Calculated properties

La4Bi3 (I-43d), (110) surface, ending in half a plane of La over Bi by r²SCAN+rVV10 -> work function 2.73 eV
Dy3AgGeS7 (P63), Ag on Dy's site, in the growth that favours it most by r²SCAN with HSE06 band edges (remark: further charges may be stable) -> formation energy with Fermi level at valence band top (charge -1) 2.32 eV, formation energy with Fermi level at valence band top (charge -2) 3.29 eV, formation energy with Fermi level at valence band top (charge -4) 8.75 eV